compound  space group  case  theory  surface energy σ [J/m²]  lab value
zinc-blende GaAs  F-43m  (110) surface, 6.0 Å film  Tersoff (force field)  0.9  surface energy = 0.76 J/m² ((110) face, fracture surface energy)
LaRbO₂  R3̄m, #166  (112̄0)-oriented surface, 7.5 Å film  PET-OMat-S (machine-learned potential)  0.6  -